[r²SCAN+rVV10] hexagonal GdScH₂Cl₄ in P6̄m2, 155Gd Mössbauer parameters: isomer shift against a source in SmPd3 (Gd) = 0.54 mm/s, quadrupole coupling (Gd) = 5.05 mm/s, field gradient Vzz (Gd) = 11.5 ×10²¹ V/m², field gradient's asymmetry (Gd) = 0.01